With HSE06, we obtain for HfO₂:Lu (Pca2₁, 6.25% cation-site substitution, 1.56% of O sites vacant for charge balance) (stress-free, one quasi-random Hf30Lu2O63 cell) (remark: not checked against measurements) a calculated E_gap (counting any defect levels) of 5.03 eV. Calculations on rutile-phase TiO₂ with 2 substitutional Hf on the Ti sublattice per 8-formula-unit supercell (one quasi-random cell, stress-free, space group P1) with DD-PBE0 on r2SCAN+rVV10 geometries (remark: not checked against measurements) yield a calculated E_gap of 3.51 eV.